GFN1-xTB (tight binding) gives TaSi₄C₃Ge₂ (P3m1, No. 156) a DOS near EF (about ±0.2 eV) of 0.413 states/eV per atom.
r²SCAN predicts that Cu6RuPdN2 (P4/mmm) has a DOS near EF (about ±0.2 eV) of 0.389 states/eV per atom, a spin polarization P close to the Fermi level of -72.17 % and a highest spin magnetic moment among all atomic sites of 1.734 μ_B.
PBEsol gives PtAg (Pm) (on the lattice of AuAg) a DOS near EF (about ±0.2 eV) of 0.656 states/eV per atom.
PBE predicts that Hf3Mo2N5 (R-3m) has a DOS near EF (about ±0.2 eV) of 0.432 states/eV per atom.